Simulation summary

1. c-C(CH2CH3)CH(O)CHCHCH/Rh(100): rev-vdW-DF2 (remark: this method missed its lab check) formation energy E_f with respect to gaseous CH4, H2O and H2 5.18 eV
2. CH3CH2CH2* on Al-terminated NiAl(100): RPBE//rev-vdW-DF2 (remark: the same calculation in rev-vdW-DF2 missed its lab check) formation energy relative to CH4(g) and H2(g) 1.78 eV
3. C2H5/Ru(0001) precovered with tmm at a density of 2.9 nm⁻², 1.02 nm² cell, tmm: trimethylenemethane: rev-vdW-DF2 (remark: this method missed its lab check on clean surfaces) formation energy relative to CH4(g) and H2(g) 1.48 eV, change in E_ads with respect to the pristine surface (positive = less strongly bound) 0.74 eV
4. Cp adsorbed on Ir(111) precovered with 3.9 N per nm², 1.03 nm² cell: optB88-vdW//rev-vdW-DF2 (remark: the same calculation in rev-vdW-DF2 missed its lab check on clean surfaces) formation energy relative to CH4(g) and H2(g) 4.21 eV, change in E_ads with respect to the pristine surface (positive = less strongly bound) 0.41 eV
5. SiH2CH3* on Ni/Si-terminated NiSi(111) with 1.9 EtCp/nm², cell cross-section 1.54 nm^2: RPBE//rev-vdW-DF2 (remark: the same calculation in rev-vdW-DF2 missed its lab check on clean surfaces) formation energy E_f with respect to gaseous CH4, SiH4 and H2 -0.06 eV
6. interstitial O near the interface of SiO2 on 4H-SiC(1-100), 5.5 Å into the 4H-SiC from interface 2, bonded to 1 C + 1 Si at charge 0, bonded to 4 Si at charge -2, Fermi level at the VBM of 4H-SiC, against O2 molecules: DFT (r2SCAN) (remark: one site in one model; its depth differs with its charge; not checked against measurements) formation energy of the defect with charge q = -2 5.33 eV
7. Si vacancy near the SiO2/Si0.75Ge0.25(110) interface (Si0.75Ge0.25 strained to Si), 2.6 Å into Si0.75Ge0.25 from interface 2, site bonded to 2 Ge + 2 Si, EF at the Si0.75Ge0.25 VBM, against Si: hybrid DFT (HSE06) (remark: one site in one model; includes a wider rearrangement of the stack; not checked against measurements) formation energy of the defect with charge q = 0 3.48 eV
8. Cu(cyclo[CCH2CH2CHCHCH2CH2CH]) adsorbed on Al/Cu-terminated θ-CuAl2(101): RPBE//rev-vdW-DF2 (remark: the same calculation in rev-vdW-DF2 missed its lab check) formation energy with Cu(s), CH4(g) and H2(g) as reference states 9.91 eV